amorphous InGaZnO4 (cooled at 3 K/ps), O atom (bonded to 1 In and 3 Zn; 3.40 Å from the defect) at interstitial H (charge +1; as a hydroxyl; nearest metals Ga at 2.3 Å, Ga at 2.7 Å, In at 2.8 Å, Zn at 2.9 Å and In at 3.0 Å) by LAK on r2SCAN geometries (remark: such values missed their lab check; a learned potential made the glass; includes a lasting rearrangement of the glass) => nuclear quadrupole coupling constant C_Q of ¹⁷O -2.07 MHz